compound  system  method  remark  result
reaction HI* → H* + I* on Rh(111) precovered with 1.3 hfac per nm²  1.57 nm² cell, hfac: hexafluoroacetylacetonate  optB88-vdW//rev-vdW-DF2  the same calculation in rev-vdW-DF2 missed its lab check on clean surfaces' barriers; any barrier to entering the layer is left out; the saddle is mainly another motion than the bond's breaking  saddle-point energy with respect to the gaseous reactant -0.94 eV
rutile germania  As–As defect pair (As_Ge–As_Ge), charge +1, spin 1/2, about C2v symmetry, nucleus: O with 2 Ge at 1.87 to 1.88 Å and 1 As at 1.94 Å, 1.94 Å from the atom with the most spin, mean of 2 alike  PBEsol on HSE06 geometries  this charge is never the stable one  isotropic part of the ¹⁷O hyperfine tensor -96.8 MHz; A_dip(¹⁷O) (A∥ = A_iso + 2A_dip) -8.79 MHz; ¹⁷O quadrupole coupling constant 8.13 MHz; Voronoi spin population of the atom 0.062 electrons